DFT results

We ran HSE06 on r²SCAN geometries on a Zn atom (bonded to 4 O at 1.92 to 2.07 Å) in amorphous InGaZnO4 of low density (4.75 g/cm³) (defect-free, quenched sample 7) (remark: such values missed their lab check; a learned potential made the glass) and found that its ⁶⁷Zn quadrupole coupling constant (C_Q) is 44.9 MHz.
We ran ωB97M-V//r²SCAN+rVV10 on TiCl4 adsorbed on chlorinated rutile TiO2(110) with 2.6 terminal and 2.6 bridging Cl per nm² (molecularly adsorbed at 0.87 per nm²) (remark: not checked against measurements; depends on the slab's thickness) and found that its adsorption energy, negative when adsorption is favourable is -0.69 eV.
When the reaction Si-H + NH3 → Si-NH2 + H2 of one molecule with one Si-H bond in hydrogenated amorphous silicon carbonitride (SiCN:H) with 21% H (modelled as Si46N32C26H28) (at one 1.47 Å bond picked as typical, with the attacked Si bonded to 1 H, 2 N and 1 C, and the leaving H to 1 Si) is calculated with r²SCAN+rVV10 (remark: this method missed its lab check on reaction energies; the glass is a bond-switching model; this glass's gap and easiest reactions may be those of defects), the overall reaction energy from the separated molecule and glass to the reacted glass and gaseous by-product (negative if exothermic) is 0.07 eV.
We ran r²SCAN+rVV10//rev-vdW-DF2 on the elementary step CHCH(C)O* + * → CHCHO* + C* on Ir(211) (remark: the same calculation in rev-vdW-DF2 missed its lab check) and found that its activation energy from the adsorbed reactant is 0.63 eV.
We ran r²SCAN+rVV10 on orthorhombic HfO2 (Pbcn, nonpolar) with cation substitution levels of 3.12% Y and 3.12% Sc and a compensating O-site vacancy fraction of 1.56% (zero pressure, one Hf30YScO63 SQS) and found that its average effective coordination number of Y is 5.9, its mean bond length of yttrium atoms is 2.244 Å, its average effective coordination number of Hf is 5.8, its mean bond length of hafnium atoms is 2.079 Å, its average effective coordination number of Sc is 4.9 and its mean bond length of scandium atoms is 2.048 Å.
We ran r²SCAN+rVV10 on the reaction OMe* → O* + CH3* (ligand's decomposition on a metal; following MeOH → OMe* + H) on bare Rh(111) (0.99 nm² cell) (remark: r2SCAN+rVV10's magnetism here may be an artefact) and found that its TS bond length of the O–C bond that is cleaved is 1.86 Å and its lower bound on the magnitude of the imaginary frequency at the transition state is 649 cm⁻¹.
When C diffusion into the Pd(100) surface (carbon at 1.6 atoms per nm², moving from its lowest energy minimum at depths up to 2.15 Å to its lowest at depths of 2.15 to 4.3 Å) is calculated with rev-vdW-DF2 + harmonic transition-state theory, the log₁₀ k (T = 200 °C, k in s⁻¹) is -0.9, the log₁₀ k (T = 300 °C, k in s⁻¹) is 1.5 and the log₁₀ k (T = 400 °C, k in s⁻¹) is 3.2.
When a C atom (bonded to H and 2 O) of intact adsorbed HCOOH on adsorbate-free Cu (111) facet (θ = 1.14 nm⁻²) is calculated with RPBE ΔSCF on r²SCAN+rVV10 geometries (remark: not checked against measurements), the C 1s CLS after adding the surface's pre-adsorption work function (ref. C bonded to H and 2 O in HCOOH gas) is -3.38 eV.
When the reaction Hf(NO3)4 → HfN4O12* (with its ring open) at a full inhibitor layer of acetic acid (bound by AcOH → C2H3O2* + ½ H2; 7.4 per nm²) on bare (110) face of tungsten (1.48 nm² slab cell, gas phase at 10 Pa) is calculated with transition-state theory on r²SCAN+rVV10 (remark: not checked against measurements; a higher saddle may lie on the way; an unconfirmed saddle; its electronic state is in doubt; other bonds change too; the inhibitors move aside, over an unknown barrier; with estimated vibrations), the log10 kr (reverse reaction, kr in s⁻¹) at 250 °C is -3.6 and the log10 of the reaction probability per surface collision at 250 °C is 0.0.
We ran r²SCAN-D4//ωB97X-D3(BJ) on gaseous SiCl(NH2)2 (name: diamidochlorosilicon) (remark: not checked against measurements) and found that its vertical ionization energy is 7.81 eV, its IE_ad is 6.29 eV, its vertical electron affinity (VEA) is 0.47 eV, its EA (adiabatic) is 1.34 eV and its vertical detachment energy (VDE) of the anion is 2.54 eV.
When an As substitutional on N (AsN) in β-Si3N4 (N site (3 × Si, 1.73–1.74 Å), q = 0) is calculated with r2SCAN meta-GGA, the 2-atom average QTAIM charge for the lower-valued of 2 kinds of Si site 2.2 Å from the defect centre is 2.83 e, the Bader charge of one Si atom 2.2 Å from the defect center (higher value of the 2 types at that distance) is 2.89 e, the mean Bader charge per atom for 4 N atoms lying 2.8 Å from the defect center is -2.30 e, the atoms-in-molecules (AIM) charge of one silicon atom 2.9 Å from the defect's center is 3.07 e, the mean Bader charge per atom for 2 N atoms lying 3.1 Å from the defect center is -2.31 e and the mean Bader charge per atom for 3 N atoms lying 3.4 Å from the defect center is -2.32 e.
We ran r2SCAN meta-GGA on rs-GaN with 25 cation% Zn and 25 cation% Hf (zero pressure, one Ga24Zn12Hf12N48 SQS) (remark: not checked against measurements) and found that its a lattice parameter is 4.364 Å.
When a Cl atom (bonded to 3 Ru of the surface; one of 2 alike) of the adsorbed product of the step MoCl4* → MoCl3* + Cl* (earlier: MoCl5 dissociates at its bond to Cl) on bare Ru(0001) (coverage 0.99 per nm²) is calculated with r²SCAN ΔSCF on r²SCAN+rVV10 geometries (remark: not checked against measurements; the product may have lower forms), the Cl 2p3/2 binding energy plus the adsorbate-free surface's work function minus the 2p3/2 binding energy of Cl bonded to H in gaseous HCl is -3.61 eV, the initial-state contribution to the chlorine 2p3/2 chemical shift from chlorine bonded to hydrogen in HCl vapour, corrected by adding the adsorbate-free substrate's work function is 0.87 eV and the final-state relaxation contribution to the Cl 2p3/2 chemical shift from chlorine bonded to hydrogen in the free HCl molecule, vacuum-referenced by adding the adsorbate-free surface's work function is -4.48 eV.
We ran r²SCAN-D4/SMD//B3LYP-D4 on the aqueous cleavage of the B-N bond of B(OH)2-NHB(NH2)2 (a cluster model of boron nitride) by water (helped by H3PO4) (3 further explicit waters, etchant at 1 mol/L, associative path) (remark: this method missed its lab check) and found that its Gibbs energy change ΔG for forming the prereaction complex from the separated reactants at 25 °C is -13.4 kJ mol⁻¹, its relative Gibbs energy of TS1 (B-O formation, 25 °C, separated reactants taken as zero) is 32.4 kJ mol⁻¹, its free-energy difference at 25 °C (first intermediate, an adduct, minus separated reactants) is 10.8 kJ mol⁻¹, its Gibbs free energy change from the separated reactants to the second intermediate, an adduct, at 25 °C is -3.5 kJ mol⁻¹, its ΔG‡ for B-N bond cleavage via TS3 measured from the separated reactants at 25 °C is 12.4 kJ mol⁻¹ and its relative free energy of the product complex (PC) at 25 °C, with the sum of the isolated reactants set to zero is -34.7 kJ mol⁻¹.
We ran r2SCAN meta-GGA on a Ga atom (bonded to 5 O; 3.58 Å from the defect) at an O vacancy (charge +2; the missing O was bonded to 1 In and 2 Ga; nearest metals Ga at 2.4 Å, In at 2.5 Å, Ga at 2.9 Å, Ga at 2.9 Å and Ga at 3.3 Å) in amorphous In-Ga-Zn oxide (In:Ga:Zn = 1:4:1) (remark: not checked against measurements; a learned potential made the glass; without the cell's charged background, about 0.2 eV higher per unit of positive charge; with the core hole its sign may differ) and found that its Ga 1s BE shift (initial state only) vs. mean Ga BE of the defect-free film is -0.14 eV and its Ga 1s BE shift (initial state only, same atom, defective minus pristine) is 0.28 eV.
When dissociative electron ionisation of an isolated HfCl2(OH)2 molecule into HfCl(OH)2⁺, atomic chlorine and 2 outgoing electrons is calculated with r²SCAN-D4//ωB97X-D3(BJ) (remark: not checked against measurements), the thermochemical threshold at 0 K is 12.23 eV.
When wet-chemical scission of the zirconium silicate model compound Si(OH)3–OZr(OH)3 at its Si–O linkage by F⁻ in aqueous medium (associative pathway, 3 additional explicit waters, etchant concentration 1 mol/L) is calculated with PBE0-D3(BJ)/SMD//B3LYP-D4 (remark: this method missed its lab check; the change with temperature is unreliable; the metal has fewer neighbors than in many solids, so may react far more easily than its film; the metal may hold too few waters; forms with a further bridge, which can be much lower, were left out), the log10 of the per-bond transition state theory rate in s⁻¹ at 80 °C in 1 M etchant is 1.3.
We ran r²SCAN+rVV10 on a surface Mo atom (bonded to 2 O and 10 Mo, and to C of the adsorbate; 1.0 Å below the adsorbate-free surface's top heavy atom; one of 2 alike) beside intact adsorbed CoCp(CO)2 on Mo(110), with half a layer of O in threefold hollows (2×1) (coverage 0.89 per nm²) and found that its shortest Mo–O bond is 2.07 Å, its maximum Mo–O bond length is 2.08 Å, its shortest Mo–Mo bond is 2.63 Å, its maximum bond distance r_max(Mo–Mo) is 3.32 Å and its surface–adsorbate Mo–C bond length is 2.30 Å.
When the removal of one surface atom as H2O(g) on amorphous HfO2 with a starting OH coverage of 6.7 nm⁻² and an adsorbed HF loading of 1.7 nm⁻² (simulation cell with a 1.20 nm² cross-section parallel to the surface) is calculated with RPBE//r²SCAN+rVV10 (remark: not checked against measurements; a rebuilt layer, which a real surface needn't reach; an upper bound; one patch of a glass that a learned potential made), the lowest removal energy found among the sites, with any ligands supplied by the surface is 0.96 eV.
When Si(OH)2F-CH2SiH3(aq) (before reaction begins at the bond denoted by the dash) is calculated with B3LYP-D4/C-PCM, the internuclear distance of the scissile Si–C bond to the leaving group is 1.829 Å.
When a C atom (in C4H10OSi; bonded to 2 H, C and Si) of the adsorbed product of the step O-H* + O-Si(nPr)(OMe)2* → (O)2Si(nPr)(OMe)* + MeOH (earlier: Si(nPr)(OMe)3 binds at O-H and loses OMe as MeOH) on SiO2 (amorphous, 4.1 surface OH per nm²) (θ = 0.69 nm⁻²) is calculated with r²SCAN+rVV10 (remark: one small patch, and a learned potential made the glass; the surface is metastable, as it has a lower form; the product may have lower forms), the d(C–H) is 1.10 Å, the bond distance R(C–C) is 1.53 Å, the d(C–Si) is 1.84 Å and the height above the topmost non-hydrogen atom of the adsorbate-free surface is 2.0 Å.
When the etch step *Mg + *OH + HBr(g) → *Mg-Br + H2O(g) (HBr turning OH into H2O; once the site has reacted with 1 HBr) on clean MgO(100) surface (computational cell spanning 1.41 nm² in the surface plane) is calculated with transition-state theory on HSE06-D3(BJ)//r²SCAN+rVV10 (remark: not checked against measurements; a barrierless path may exist; the products lie above the transition state), the log10(r/s⁻¹) for barrier crossing per vacant site from the gas at 1 Torr and 250 °C is 0.7, the log10(r/s⁻¹) for barrier crossing per vacant site from the gas at 1 Torr and 600 °C is 1.7, the log10(k/s⁻¹) for barrier crossing from the adsorbed state at 25 °C is -3.4, the log10(k/s⁻¹) for barrier crossing from the adsorbed state at 250 °C is 3.7 and the log10(k/s⁻¹) for barrier crossing from the adsorbed state at 600 °C is 7.4.
We ran r²SCAN+rVV10 on rev-vdW-DF2 geometries on one Cu atom on suspended single-layer 1H-TaS2 containing one Ta vacancy (remark: not checked against measurements; a trap on the path costs more to leave; leaving the opening costs more; noisy, as this method makes the sheet falsely magnetic) and found that its activation energy for penetration of the sheet from the site where it lands is 0.00 eV.
When the manganese–lead neutral-atom pair in isolation (most stable electronic state found within the spin-unrestricted approach) is calculated with scalar-relativistic Hartree-Fock (remark: unlike r2SCAN's), the Nα − Nβ at R = 1 Å is 5, the Nα − Nβ at R = 1.2 Å is 5, the Nα − Nβ at R = 1.3 Å is 7, the Nα − Nβ at R = 1.4 Å is 7 and the Nα − Nβ at R = 1.5 Å is 5.